Calculated properties

We ran DD-PBE0 on HSE06 geometries on an interstitial C atom complexed with a substitutional Ge atom in Si-I (charge +1, spin 1/2, about Cs symmetry, nucleus: Si with 1 C at 1.85 Å and 3 Si at 2.34 to 2.45 Å, 1.85 Å from the atom with the most spin) (remark: sensitive to the k-mesh; rough, as it's sensitive to the k-mesh; the isotropic part lacks core polarization) and found that its isotropic hyperfine interaction with the ²⁹Si nucleus is 23.7 MHz and its axial component b of the ²⁹Si hyperfine tensor (A∥ = a + 2b) is 0.65 MHz.